Within LDA, Ti2GeO6(110) in C2/c, No. 15 (7.7 Å thick film) is found to have an EA of 4.77 eV.

The (010) surface of Ge2Bi2Se5 in Cm (5.7 Å film) was studied in HSE06, where its EA equals 3.34 eV.

FrMnBr3(10-10) in P6_3/mmc, No. 194 (19.8 Å thick film) was studied in HSE06 (remark: not the ground state), where its EA equals 1.88 eV.

Within PBEsol, Ba2FeBiO6(110) in Fm-3m, No. 225 (8.7 Å thick film) (remark: not the ground state) is found to have an EA of 4.43 eV.